[WC] Cu4TiS4 (001) surface (space group I-42m, tetragonal), slab thickness = 20.9 Å (remark: doubtful: it includes the strain energy of another functional's geometry): surface energy σ = 0.33 J m⁻²
[DFT (PBEsol)] bcc elemental lithium, substitutional Zr impurity, site fraction 1/54: electronic density of states near the Fermi level (within about 0.4 eV) = 0.537 states/eV per atom